Computed values

Neutral Va_V in VTaC2 (P4/mmm, #123) (32-atom cell, from the pure elements) was studied in PET-MAD-S 1.6 (machine-learned potential), where its E_form equals 3.80 eV.